Calculated properties

compound; symmetry; case; method; remark; result
Ba₂ZrSnO₆ (barium zirconium tin oxide); P4/mmm, tetragonal; substitutional indium impurity at the tin site (InSn), 1 out of 4; PBE; doubtful; "net spin moment of the cell 0.433 μB; largest spin moment on one atom 0.016 μB"
SnPbSSe; R3m, rhombohedral; (11-20) face, thickness t = 10.7 Å; LDA; -; electron affinity 4.01 eV